r2SCAN+rVV10 run on a 4-atom Mn cluster on α-cristobalite SiO2(101) with 4.9 single silanols per nm², lowest heaped or upright form (remark: its magnetic state differs between methods) finished: minimum intra-cluster Mn-Mn bond length = 2.69 Å, nearest-neighbor distance to a surface O atom = 2.28 Å, net atomic charge summed over the cluster, Bader method = 0.25 e, net spin magnetization of the cluster by Hirshfeld partitioning = 19.7 μB, E_adh, frozen free-cluster reference (positive = bound) = 0.96 eV
r2SCAN+rVV10 run on a 6-atom Mn cluster on monolayer MoS2, lowest flat-lying form finished: minimum intra-cluster Mn-Mn bond length = 2.72 Å, nearest-neighbor distance to a surface S atom = 2.36 Å, net atomic charge summed over the cluster, Bader method = 2.57 e, net spin magnetization of the cluster by Hirshfeld partitioning = 1.2 μB, E_adh, frozen free-cluster reference (positive = bound) = 5.15 eV
r2SCAN+rVV10 run on 2-atom Mn cluster on the bare GaN(10-10) surface, lowest-energy non-flat-lying structure finished: minimum intra-cluster Mn-Mn bond length = 2.60 Å, nearest-neighbor distance to a surface N atom = 1.98 Å, net atomic charge summed over the cluster, Bader method = 0.70 e, net spin magnetization of the cluster by Hirshfeld partitioning = 0.2 μB, E_adh, frozen free-cluster reference (positive = bound) = 2.80 eV
r2SCAN+rVV10 run on Mn 2-mer on monolayer hexagonal BN, lowest-energy non-flat-lying structure finished: minimum intra-cluster Mn-Mn bond length = 2.23 Å, nearest-neighbor distance to a surface B atom = 2.27 Å, net atomic charge summed over the cluster, Bader method = 0.35 e, net spin magnetization of the cluster by Hirshfeld partitioning = 1.9 μB, E_adh, frozen free-cluster reference (positive = bound) = 0.24 eV
PBEsol run on cluster of 4 Mn atoms on the clean Ti termination of TiN(111), lowest-energy non-flat-lying structure (remark: the slab's magnetism may be an artefact) finished: minimum intra-cluster Mn-Mn bond length = 2.36 Å, nearest-neighbor distance to a surface Ti atom = 2.57 Å, net atomic charge summed over the cluster, Bader method = -1.46 e, net spin magnetization of the cluster by Hirshfeld partitioning = 6.1 μB, E_adh, frozen free-cluster reference (positive = bound) = 8.75 eV
r2SCAN+rVV10 run on a 3-atom Mn cluster on monolayer WS2, lowest flat-lying form finished: minimum intra-cluster Mn-Mn bond length = 2.81 Å, nearest-neighbor distance to a surface S atom = 2.48 Å, net atomic charge summed over the cluster, Bader method = 1.42 e, net spin magnetization of the cluster by Hirshfeld partitioning = 14.1 μB, E_adh, frozen free-cluster reference (positive = bound) = 2.22 eV
r2SCAN+rVV10 run on a 4-atom Mn cluster on Ru(0001), lowest heaped or upright form finished: minimum intra-cluster Mn-Mn bond length = 2.62 Å, nearest-neighbor distance to a surface Ru atom = 2.50 Å, net atomic charge summed over the cluster, Bader method = 1.40 e, net spin magnetization of the cluster by Hirshfeld partitioning = 0.4 μB, E_adh, frozen free-cluster reference (positive = bound) = 8.90 eV
r2SCAN+rVV10 run on cluster of 3 Mn atoms on graphene, most favorable lying-down configuration (remark: its magnetic state differs between methods; the flat form isn't level) finished: minimum intra-cluster Mn-Mn bond length = 2.57 Å, nearest-neighbor distance to a surface C atom = 2.29 Å, net atomic charge summed over the cluster, Bader method = 1.05 e, net spin magnetization of the cluster by Hirshfeld partitioning = 5.8 μB, E_adh, frozen free-cluster reference (positive = bound) = 1.12 eV